DFT results

crystal	symmetry	system	theory	result
TaPb2ScO6	P21/c, no. 14	-	MACE-MPA-0+D3(BJ) (machine-learned potential)	incompressibility 162 GPa
IrMo4Ti5	P4/mmm, no. 123	-	DFT-PBEsol	cell volume per atom 15.1 Å³/atom
AuCuV10	C2/m, no. 12	-	WC	density of states N(E) averaged over approximately EF ± 0.4 eV 1.095 states/eV per atom
Na3TeF	Pm-3m, no. 221	+0.5% biaxial strain in the (001) plane	PBEsol+D3(BJ)	strain energy per atom 0.116 meV/atom; average in-plane stress (tensile positive) 0.420 GPa